DFT results

La2Ni2In (100) (space group #127), t_film = 7.5 Å by GGA-PBEsol → E_surf 1.19 J m⁻²
rock-salt cadmium oxide (110), t_film = 6.6 Å by GGA-PBEsol → work function φ 5.07 eV
gamma-InSe (space group R3m), sheet, 2 layers by LDA (VWN) → electron effective mass m* 0.14 m_0
Sr2AuC, (001) thin film, approximately 10 Å thick, with Hg on the outermost Au sites by GGA-PBEsol → density of states N(E) averaged over approximately EF ± 0.2 eV 1.072 states/eV per atom
O1-nickel dioxide, 2D sheet, 3L by HSE03 → CBM depth below vacuum 7.06 eV
Cs2Se3 (space group #36) by GGA-PBE (remark: doubtful) → average electronic part of the relative permittivity 4.763, n∞ (orientational average) 2.182
NiCu3 (11-20) (space group #166), t_film = 7.4 Å by MACE-MPA-0 (machine-learned potential) → E_surf 1.78 J m⁻²
Al4PAs2Sb (space group P3m1), (11-20) surface, 4.1 Å film by PBE0@PBE → CBM depth below vacuum 3.12 eV
KCdSb (space group #129), point defect S(Sb), on 1 of 8 sublattice sites by vdW-DF-cx (remark: doubtful: it includes the strain energy of another functional's geometry) → substitution energy -0.62 eV
zinc-blende indium nitride (110), t_film = 5.3 Å by GGA-PBE → E_vac − E_VBM 5.14 eV
Ga4AlSb5 (space group R3m), (11-20) surface, 8.7 Å film by PW91 (remark: doubtful: it includes the strain energy of another functional's geometry) → E_surf 0.46 J m⁻²
SnCuO2 (space group #99), 2D sheet, 3L by PBE+D3(BJ) (remark: doubtful) → work function φ 5.12 eV
rock-salt ZnO (space group Fm-3m) by WC → theoretical band gap Eg 0.68 eV; vs experiment: ZnO (wurtzite, P63mc): band gap = 3.37 eV
Zr2CN (11-20) (space group #166), t_film = 8.2 Å by r²SCAN → work function φ 2.92 eV
Zr4H7O (space group #215) by GGA-PBEsol (remark: doubtful) → density of states N(E) averaged over approximately EF ± 0.4 eV 0.284 states/eV per atom
ZrTa6C7 (space group #166), point defect Mo(Ta) (site 1 of 3), with 16.7% molybdenum by r²SCAN → density of states N(E) averaged over approximately EF ± 0.4 eV 0.313 states/eV per atom
HfO2, (001) film, about 8 Å thick, with Zr for the outermost Hf by HSE06@PBE → theoretical band gap Eg 4.92 eV
Al3PAs2 (11-20) (space group #156), t_film = 10.0 Å by PBE+D3(BJ) (remark: doubtful: it includes the strain energy of another functional's geometry) → E_surf 0.99 J m⁻²
Sb4S3Te3 (space group #8), 2D sheet, 1-layer-thick film by PBE+D3(BJ) → electron effective mass m* 0.15 m_0
TaMoCN (space group P3m1), (11-20) surface, 5.9 Å film by r²SCAN → E_surf 2.57 J m⁻²
BeFeCoSi (110) (space group #216), t_film = 5.6 Å by GGA-PBEsol (remark: doubtful) → average nearest-neighbour interatomic distance 2.273 Å, film thickness measured between the outermost atomic centers 3.840 Å, minimum interatomic distance 2.257 Å
TiN, (11-20) film, about 7 Å thick, with Cr for the outermost Ti by GGA-PBE → density of states N(E) averaged over approximately EF ± 0.2 eV 0.374 states/eV per atom, degree of spin polarisation around EF 29.52 %, maximum spin magnetic moment on a single atom 1.407 Bohr magnetons
tungsten ditelluride (WTe2), point defect Sc(W) in a sheet, on 1 of 12 sublattice sites by r2SCAN+rVV10 (remark: doubtful) → E_vac − E_VBM 4.85 eV
WMo5 (space group #123) by optB88-vdW → density of states N(E) averaged over approximately EF ± 0.4 eV 0.622 states/eV per atom